DFT results

formula; space group; case; method; remark; result
β-gallium oxide(110) surface; #12; 9.0 Å thin film; PBE; -; surface energy per unit area 1.28 J m-2
AgMg2GaS4; #31; -; r²SCAN; doubtful; hole effective mass (harmonic mean over directions) 1.727 m₀